Simulation summary

PBE+D3(BJ) predicts that a two-dimensional crystal of monoclinic InGaSeTe (space group Cm) (2 layers) has a cleaving energy of 0.28 J/m2.
PBEsol predicts that orthorhombic Ba3Sr2CdO6 (space group Pmmm) has a V/N of 18.3 Å³ per atom.
PBEsol gives a neutral B vacancy (9-fold site) in MoFe2B4 (space group Immm) (35-atom cell, from the pure elements) a ΔEf of 1.48 eV.
PBEsol gives Cu3Mg3P4 (space group P-43m) a volumetric mass density of 3.680 g/cm3, a ⟨dNN⟩ of 2.397 Å, a lattice parameter a of 5.592 Å and a Mg–neighbour distance averaged over the 8 closest atoms of 2.682 Å.
LDA gives tetragonal ScIn3Te4(100) (space group I-42m) (12.4 Å film) an E_surf of 0.25 J/m2.
r2SCAN+D3(BJ)-ATM gives cubic zirconium mononitride an incompressibility of 269 GPa. In experiments on ZrN (Fm-3m), the bulk modulus is 249 GPa (cubic rocksalt).
PBEsol gives the (110) surface plane of cubic mercuric telluride (HgTe) (space group F-43m) (6.9 Å film) a calculated smallest valence-to-conduction band gap at the same k-point of 0.738 eV. Experimentally, bulk HgTe (zincblende, F-43m) has a band gap of 0.0 eV (298 K, zero-gap, direct).
PBE gives Ga_Ge (site 2 of 2) in tetragonal HfZrGe2O8 (space group I-4) (1 in 4) a substitution energy of 1.46 eV.